Computed values

| Crystal | System | Functional | Remark | Result |
|---|---|---|---|---|
| Se vacancy with added H near the interface of amorphous HfO2 on monolayer WSe2 | 1.6 Å inside the WSe2 monolayer, measured from interface 1 | HISS | one site in one model; not checked against measurements | passivation reaction energy (negative if exothermic) exchanging atoms with H2 molecules (Fermi level at mid-gap of monolayer WSe2) -0.41 eV |
| cubic BN | N self-interstitial (N_i), charge 0, spin 1/2, about D2 symmetry, nucleus: B with 4 N at 1.56 to 1.58 Å, 2.87 Å from the atom with the most spin, mean of 4 alike | r2SCAN on HSE06 geometries | in a test radical the isotropic part was over 25% off the all-electron value | isotropic ¹¹B hyperfine coupling constant -0.33 MHz; b(¹¹B) (A∥ = a + 2b) 0.70 MHz |